First-principles data

DFT-HSE06 predicts that Pb replacing Y (PbY) (8-fold site) in Mn5Si3-type Y5Si3 (1 out of 30) has a density of states N(E) averaged over approximately EF ± 0.4 eV of 0.430 states/eV per atom.

DFT-PBEsol predicts that Br replacing O (Br_O) (next to 2 Al and 1 V) in aluminum orthovanadate (AlVO4) (Pnc2, #30) (1 out of 16) has a ΔE_sub of 4.3 eV.

DFT-PBEsol predicts that the (10-10) surface of MgScS2 (R-3m) (10.4 Å film) has a surface energy γ of 1.1 J m-2.

GFN1-xTB (tight binding) gives In3Ga2Al3P8 (Pm) a G_VRH of 31.40 GPa, an E_Hill of 82.10 GPa, a νH of 0.307 and a Vickers hardness (empirical model) of 4.742 GPa.

DFT-HSE06 gives HfTi4C2N3 (R3m, #160) a density of states N(E) averaged over approximately EF ± 0.4 eV of 0.260 states/eV per atom.

DFT-r2SCAN gives a (11-20)-oriented surface of chromium aluminum carbide (Cr2AlC) (R-3m, #166) (4.2 Å thick film) a computed bandgap energy of 0.0 eV. Experimentally, bulk Cr2AlC (MAX phase, P63/mmc) has a band gap of 0 eV (a metal, no gap).

DFT-PBEsol predicts that a neutral P vacancy (VP) (5-fold site) in YCu3P2 (P-1, #2) (24 atoms/cell) has a density of states N(E) averaged over approximately EF ± 0.4 eV of 0.250 states/eV per atom.

DFT-HSE06 gives the Cs2MoO2S2(001) surface (C2/c, #15) (8.7 Å thick film) a computed bandgap energy of 3.6 eV.

r2SCAN+rVV10 predicts that a neutral Mo vacancy (Vac_Mo) (site 2 of 3) in Mo3VSeTe7 (P3m1, #156) (36 atoms per supercell, pure elements as reference) has an E_form of 3.8 eV.

MS-PBEl predicts that Ag2GaAl4 (R-3m, #166) (remark: doubtful) has a density of states N(E) averaged over approximately EF ± 0.2 eV of 0.316 states/eV per atom.

HISS predicts that a neutral Mg-on-Si antisite defect (MgSi) (4-fold site) in Ba2MgAu4Si3 (P-4m2, #115) (40 atoms/cell) has a density of states N(E) averaged over approximately EF ± 0.4 eV of 0.342 states/eV per atom.

DFT-HSE06 gives a (110) surface slab of In2PSb (around 9 angstroms thick, outermost phosphorus swapped out for arsenic) a computed lowest direct bandgap of 1.604 eV.

DFT-HSE06 predicts that Au3Zn7Cu (Cm) has a volume per atom of 15 Å³ per atom.

DFT-HSE06 predicts that the K2IrCl2Br4(001) surface (C2/m, #12) (11.7 Å thick film) (remark: doubtful: it includes the strain energy of another functional's geometry) has a surface energy γ of 0.1 J m-2.

HSE12s gives Cd replacing In (CdIn) in CuIn (P63/mmc, #194) (1 out of 12) (remark: doubtful) a density of states N(E) averaged over approximately EF ± 0.4 eV of 0.322 states/eV per atom.

DFT-r2SCAN predicts that In3Se (R-3m) has a volume per atom of 27 Å³ per atom.

DFT-PBEsol predicts that the CoAg3Zn4(110) surface (P4/mmm, #123) (4.0 Å thick film) has a density of states N(E) averaged over approximately EF ± 0.2 eV of 0.483 states/eV per atom, an electron spin polarization in an energy window around EF of -26.40 % and a maximum site-projected spin moment of 1.452 Bohr magnetons.

DFT-HSE06 gives a neutral As-on-P antisite defect (AsP) (next to 4 In) in In5Al3P3As5 (Pm, #6) (32 atoms/cell) a computed widest band gap in the vicinity of the Fermi level of 1.457 eV and a computed E_gap (HOMO-LUMO) of 1.457 eV.

DFT-HSE06 predicts that the Rb2K2BeAs2(11-20) surface (R-3m, #166) (8.5 Å thick film) has an electron affinity of 2.2 eV.

DFT (LDA) predicts that a neutral Zn self-interstitial (Zn_i) in Hg3Zn3S4Se2 (Cm, #8) (36 atoms/cell) (remark: doubtful: a label or description may not fit the structure that was computed) has a computed widest band gap in the vicinity of the Fermi level of 0.408 eV and a computed E_gap (HOMO-LUMO) of 0.408 eV.

DFT-r2SCAN predicts that a neutral Br vacancy (VBr) in La5Sb3Br (P63/mcm, #193) (36 atoms per supercell, pure elements as reference) has an E_form of 3.5 eV.

DFT-HSE06 predicts that a (100) surface slab of FeCo4Ge (thickness ≈ 15 Å, indices referred to the ordered cell, Ir substituted for the outermost Co) (remark: doubtful) has an electron work function of 5.0 eV.

HSEsol predicts that Sr2Zn5Sn3 (P4mm, #99) has a density of states N(E) averaged over approximately EF ± 0.4 eV of 0.228 states/eV per atom.

r2SCAN+SOC gives the Ca2Pd4InSn(10-10) surface (P-3m1, #164) (11.8 Å thick film) a surface energy γ of 1.2 J m-2.

BEEF-vdW predicts that the Ni5As2(010) surface (Ibam, #72) (11.2 Å thick film) (remark: doubtful: it includes the strain energy of another functional's geometry) has a surface energy γ of 1.5 J m-2.

optB86b-vdW gives the (100) surface of Sn2HgBi2 (P-1) (8.8 Å film) (remark: doubtful: it includes the strain energy of another functional's geometry) a surface energy γ of 0.5 J m-2.

DFT-r2SCAN gives the NiAu5(100) surface (C2/m, #12) (4.4 Å thick film) (remark: doubtful: the cell's symmetry or starting geometry may have kept it from a lower structure) a surface energy γ of 1.2 J m-2.

rMS-RPBEl gives Pd3Se4 (C2/m) a density of states N(E) averaged over approximately EF ± 0.2 eV of 0.442 states/eV per atom.

r2SCAN+rVV10 gives a free-standing 2D crystal of MnAlTe4 (P2/m, #10) (layer count 2) a net magnetic moment μ of 0.5 μB per atom.

DFT-PBEsol predicts that Cs2SnBrI3 (Immm) has a hole effective mass mh* harmonically averaged over directions of 0.125 m0, a G_VRH of 5.08 GPa, an E_Hill of 13.57 GPa, a νH of 0.336 and a longitudinal wave velocity of the polycrystalline aggregate of 2.217 km/s.

DFT-r2SCAN predicts that Cd replacing Ag (CdAg) (next to 8 Ag and 4 Sn) in Ag7In2Ga2Sn (Cmmm, #65) (1 out of 14) has a density of states N(E) averaged over approximately EF ± 0.4 eV of 0.297 states/eV per atom.

vdW-DF-C09 predicts that the In2CoNiSb2(11-20) surface (R3m, #160) (4.3 Å thick film) has a density of states N(E) averaged over approximately EF ± 0.2 eV of 0.769 states/eV per atom.